Computed values

| formula | symmetry | system | method | remark | result |
|---|---|---|---|---|---|
| decomposition of adsorbed Ti(N(CH3)2)Cl2 into adsorbed TiCl2 and adsorbed N(CH3)2 on the Al-terminated (110) surface of Al3Ti | - | - | RPBE//rev-vdW-DF2 | this method puts whole depositions too far uphill | reaction energy for separately adsorbed reactants and products 0.08 eV |
| a vacancy of S in free-standing monolayer 2H-MoS2 | - | - | rev-vdW-DF2 | - | ground-state charge for electron chemical potential at midgap 0.00 e |
| amorphous SiO2 surface with an OH density of 4.1 nm⁻² | - | reaction O-H* + MoO2Cl2 → O-MoO2Cl* + HCl at a full inhibitor layer of bis(dimethylamino)dimethylsilane (bound by SiMe2(NMe2)2 + H* → SiC4H12N* + C2H7N; 2.1 per nm²), in-plane cell area 1.45 nm² | HSE06-D3(BJ)//r2SCAN+rVV10 | not checked against measurements; one patch of a glass that a learned potential made; the slab has a lower form | TS energy relative to separated reactants 0.05 eV; energy barrier with respect to the adsorbed state 0.89 eV; final-state energy with products adsorbed, relative to reactants at infinite separation -0.19 eV; ΔE_rxn (separated reactants → separated products) 0.01 eV |
| pristine W(110) | - | pentakis(dimethylamido)tantalum adsorbed on a full inhibitor layer of acetic acid (bound by AcOH → C2H3O2* + ½ H2; 7.4 per nm²), in-plane cell area 1.48 nm² | r2SCAN+rVV10 | - | minimum distance between hydrogen atoms of the molecule and hydrogen atoms of the inhibitors 2.14 Å; precursor Ta height relative to the top of the undisturbed layer (highest heavy atom) 4.7 Å; Q_Bader(adsorbate) 0.01 e |
| wurtzite AlN | P63mc | Br on N's site, charge +2, no free-carrier scattering, 1e20 defects/cm³, averaged over directions | PBEsol (partly with r2SCAN force constants) + T-matrix and Boltzmann transport | the same calculation in r2SCAN missed its lab check on dopants that give free carriers; the defect's scattering is probably a little low | lattice thermal conductivity (LTC) at T = 200 K 156 W m⁻¹ K⁻¹; lattice thermal conductivity (LTC) at T = 400 K 89.9 W m⁻¹ K⁻¹; lattice thermal conductivity (LTC) at T = 600 K 66.0 W m⁻¹ K⁻¹ |
| gaseous MoOF4 | - | name: tetrafluorooxomolybdenum | ωB97M-V without VV10//ωB97X-D3(BJ) | not checked against measurements | mean static electronic polarizability ⟨α⟩ 6.50 Å³ |
| Zr | P63/mmc | lanthanum on a zirconium site at an I2-type (0001) stacking fault | r2SCAN meta-GGA | - | distance between lanthanum and its closest atom, for La on the site nearest the fault plane 3.263 Å; shortest interatomic distance to La at a site far from the fault 3.282 Å; ΔV_rel at a site remote from the fault plane 9.0 Å³ |
| pristine Cu(111) | - | methoxo(methyl)bis(methylcyclopentadienyl)hafnium adsorbed on a full inhibitor layer of 3-hexyne (bound by hexyne → C6H9* + ½ H2; 2.7 per nm²), in-plane cell area 1.48 nm² | transition-state theory on optB88-vdW//r2SCAN+rVV10 | not checked against measurements; with estimated vibrations | Arrhenius parameter Ea of molecular desorption at 250 °C 0.80 eV; log10 of the rate coefficient for molecular desorption in s⁻¹ at 150 °C 9.3; log10 of the rate coefficient for molecular desorption in s⁻¹ at 250 °C 11.1; log10 of the rate coefficient for molecular desorption in s⁻¹ at 350 °C 12.3 |
| V2AlC | P63/mmc | copper replacing aluminum (Cu_Al) | optB86b-vdW on r2SCAN geometries | not checked against measurements | E_sol(Cu), μ_Cu = E_bulk(Cu), μ_Al = E_bulk(Al) 0.90 eV |
| amorphous TiO2 surface with an OH density of 4.1 nm⁻² | - | reaction O-[C3H9Si]* + MoCl5 → O-MoCl4* + [C3H9Si]Cl at a full inhibitor layer of (dimethylamino)trimethylsilane (bound by SiMe3(NMe2) + H* → SiC3H9* + C2H7N; 3.4 per nm²), in-plane cell area 1.46 nm² | r2SCAN+rVV10 | not checked against measurements; a surface atom is drawn up, over an unknown barrier; an unconfirmed saddle; one patch of a glass that a learned potential made; other bonds change too | TS energy relative to separated reactants 0.28 eV; energy barrier with respect to the adsorbed state 0.81 eV |
| clean (111) surface of bixbyite In2O3 | - | reaction InCl3* + PEt3(g) → InCl3(PEt3)* at a top In atom (originally bonded to 5 O), 1.78 nm² slab cell | ωB97M-V//r2SCAN+rVV10 | not checked against measurements; a state may be metastable; the last uptake includes an O atom's return to its site | ΔE_uptake of the ligand -1.29 eV |
| the gas-phase dissociation InF2 → InF + F | - | - | PBE0-D3(BJ)//ωB97X-D3(BJ) | not checked against measurements | 0 K bond dissociation energy 2.53 eV |
| β-Si3N4(0001) with 6.0 NH2/nm² and 6.0 NH/nm² | - | band of the antisymmetric N-C stretch of CH3 bonded to N (mixed with the skeletal bend at Si bonded to C and three N; 2 modes per cell) at the reacting site after the step N-H* + SiMe2(NMe2)2 → N-SiMe(NMe2)2* + CH4, 1.5 nm² per periodic cell | rev-vdW-DF2 | such values missed their lab check in r2SCAN+rVV10; the product may have lower forms | harmonic freq. (intensity-weighted avg.) 1165 1/cm |
| otherwise Cl-covered Ge(001) with a (2×1) reconstruction | - | reaction B2H6(g) → BH3* + BH3(g) (dissociative adsorption) at the two atoms of one dimer (bare Ge and bare Ge), in-plane supercell area 2.56 nm² | rev-vdW-DF2//r2SCAN+rVV10 | not checked against measurements | adsorption energy before reaction (negative if bound) -0.50 eV; ΔE_rxn from the separated reactants to the separated products 0.91 eV |
| amorphous multicomponent oxide with In, Ga and Zn cations in a mole ratio of 2:1:1 | - | In atom (bonded to 6 O; 3.57 Å from the defect) at interstitial H (charge -1; as H on metal; nearest metals Zn at 1.7 Å, Zn at 1.7 Å, In at 2.5 Å, Ga at 3.0 Å and Zn at 3.2 Å) | r2SCAN meta-GGA | not checked against measurements; a learned potential made the glass; usually not the lowest form at this charge; without the cell's charged background, about 0.2 eV higher per unit of positive charge; with the core hole its sign may differ | initial-state In 1s core-level binding energy shift relative to the In average in the defect-free film -0.20 eV; defect-induced initial-state shift in the In 1s binding energy of the same atom -0.03 eV |
| amorphous multicomponent oxide with In, Ga and Zn cations in a mole ratio of 4:1:1 | - | O atom (bonded to 3 In; 2.79 Å from the defect) at an O vacancy (charge +2; the missing O was bonded to 3 In and 1 Ga; nearest metals In at 2.2 Å, Ga at 2.2 Å, In at 2.4 Å, In at 2.7 Å and Zn at 3.0 Å) | r2SCAN meta-GGA | not checked against measurements; a learned potential made the glass; includes a lasting rearrangement of the glass; without the cell's charged background, about 0.2 eV higher per unit of positive charge; with the core hole its sign may differ | initial-state O 1s core-level binding energy shift relative to the O average in the defect-free film 0.22 eV; defect-induced initial-state shift in the O 1s binding energy of the same atom 0.40 eV |
| gas-phase reaction e + NiOI → NiI + O⁺ + 2e | - | - | r2SCAN-D4//ωB97X-D3(BJ) | not checked against measurements; the double hybrid and the other functionals disagree | thermodynamic threshold (T = 0 K) 17.73 eV |
| hydroxylated monoclinic HfO2 (-111) facet with 2.3 terminal OH and 2.3 μ-OH groups per nm² | - | In atom (bonded to 3 C, and to O of the surface) of intact adsorbed InMe3, 0.76 nm⁻² coverage | r2SCAN ΔSCF on r2SCAN+rVV10 geometries | not checked against measurements | core-level shift (CLS) of In 3d5/2 relative to indium coordinated by 3 C in a free trimethylindium molecule -1.06 eV; initial-state part of the In 3d5/2 shift (relative to In bonded to 3 C in gaseous InMe3) 0.21 eV; final-state (screening) part of the In 3d5/2 shift (relative to In bonded to 3 C in gaseous InMe3) -1.27 eV |
| Ru(0001) surface with a 1/4 ML p(2×2) oxygen adlayer in hcp hollow sites | - | surface Ru atom (bonded to H and 9 Ru; 1.2 Å below the adsorbate-free surface's top heavy atom) beside intact adsorbed C2H6, 0.99 nm⁻² coverage | r2SCAN+rVV10 | - | internuclear distance of the ruthenium-hydrogen bond 2.01 Å; shortest Ru-Ru bond distance 2.57 Å; length of the longest ruthenium–ruthenium bond 2.71 Å |
| electron-induced dipolar dissociation of gaseous IrOF3 into F⁻ and IrOF2⁺ | - | - | ωB97M-V//ωB97X-D3(BJ) | not checked against measurements | thermodynamic threshold (T = 0 K) 10.03 eV |
| a free-standing (011) film of 8 cation layers cut from polar orthorhombic (Pca21) Hf0.5Zr0.5O2 | - | polar axis c, Hf and Zr in alternate planes, 1×2 cell, with 1 × (F⁻ added on the positive face and O replaced by F on the negative face) per 75 Å² cell | r2SCAN+rVV10 | the same calculation in HSE06 missed its lab check; the k-mesh can miss a band edge | ionisation energy I from bulk Ev at the surface with positive bound charge 7.28 eV; IE from the bulk valence band edge (P⁻ face) 7.50 eV |
| cubic Al3Zr | - | crystal structure from r2SCAN | DFT (PBEsol) | - | ballistic-limit conductance per cross-sectional area, current crossing the (001) plane 0.787 ×10¹⁵ S/m²; ballistic-limit conductance per cross-sectional area, current crossing the (110) plane 0.785 ×10¹⁵ S/m²; ballistic-limit conductance per cross-sectional area, current crossing the (111) plane 0.778 ×10¹⁵ S/m² |
| single Ti atom on free-standing graphene with a six-atom vacancy (one ring removed) whose 6 edge atoms are each terminated by one F | - | - | r2SCAN+rVV10 | this method missed its lab check | energy of the transition state for crossing the sheet, with the free atom as zero -1.34 eV; relative energy of the pass-through transition state (zero: Ti atom in its bulk) 3.53 eV; transition-state energy for passing through the sheet, relative to an adatom on the pristine sheet 0.16 eV |
| GaSb | - | - | HSE06 hybrid DFT | - | d(Ga–Sb) for the 4 closest Sb atoms 2.64 Å; radial force constant kr between Ga and each of its 4 nearest Sb neighbours 5.4 eV/Å² |